Simulation summary

crystal & space group & system & method & remark & result \\
\hline
tetragonal RuIn2 & I4/mcm, no. 140 & on the lattice of RuSn2 & PET-MAD-S 1.6 (machine-learned potential) & doubtful & G_VRH 70.79 GPa; Hill-averaged Young's modulus 185.3 GPa; second-order elastic constant C11 207.8 GPa; second-order elastic constant C12 132.4 GPa; second-order elastic constant C13 120.0 GPa; second-order elastic constant C33 313.9 GPa \\
tetragonal silicon(IV) sulfide (SiS2) & P4_2/nmc, no. 137 & on the lattice of GeS2 & r2SCAN+D3(BJ) & doubtful: a control may not isolate what it is meant to, or may not be quite as described & G_VRH 21.62 GPa; Hill-averaged Young's modulus 50.85 GPa; second-order elastic constant C11 152.7 GPa; second-order elastic constant C12 -14.05 GPa; second-order elastic constant C13 5.28 GPa; second-order elastic constant C44 11.37 GPa \\
monoclinic MnPtNi4 & C2/m, no. 12 & - & MACE-MPA-0 (machine-learned potential) & - & G_VRH 88.25 GPa; Hill-averaged Young's modulus 229.4 GPa; νH 0.300; polycrystalline longitudinal sound velocity 5.288 km/s; aggregate shear-wave velocity VS 2.828 km/s; elastic Debye temperature θD 409.0 K \\
rhombohedral MnIr2Sn4 & R-3m, no. 166 & - & MACE-MPA-0 (machine-learned potential) & not the ground state & G_VRH 19.31 GPa; Hill-averaged Young's modulus 54.40 GPa; second-order elastic constant C11 128.9 GPa; second-order elastic constant C12 99.28 GPa; second-order elastic constant C13 81.85 GPa; second-order elastic constant C33 115.9 GPa \\
tetragonal Cs2SI2Br4 & I4/mmm, no. 139 & - & DFT-PBEsol & - & G_VRH 5.17 GPa; Hill-averaged Young's modulus 13.59 GPa; second-order elastic constant C11 21.61 GPa; second-order elastic constant C12 8.01 GPa; second-order elastic constant C13 11.30 GPa \\
AgAlSiTe2Se2 & P1 & - & PET-OMAD-S (machine-learned potential) & - & G_VRH 17.90 GPa; Hill-averaged Young's modulus 45.53 GPa; highest phonon frequency at q = 0 for the cell used in the calculation 408.8 cm⁻¹; total energy with respect to the C2 configuration with 100% unlike-atom pairs 16.34 meV/atom; νH 0.272; polycrystalline longitudinal sound velocity 3.372 km/s \\
orthorhombic Co4SiGe & Pmn2_1, no. 31 & - & SevenNet-0 (machine-learned potential) & - & G_VRH 54.01 GPa; Hill-averaged Young's modulus 147.1 GPa; νH 0.362; polycrystalline longitudinal sound velocity 5.478 km/s; aggregate shear-wave velocity VS 2.550 km/s; elastic Debye temperature θD 382.0 K \\
rhombohedral NbSi7C3Ge5 & R3m, no. 160 & - & PET-MAD-S 1.6 (machine-learned potential) & - & G_VRH 50.98 GPa; Hill-averaged Young's modulus 132.0 GPa; second-order elastic constant C11 171.2 GPa; second-order elastic constant C12 63.91 GPa; second-order elastic constant C13 67.59 GPa; second-order elastic constant C33 235.2 GPa \\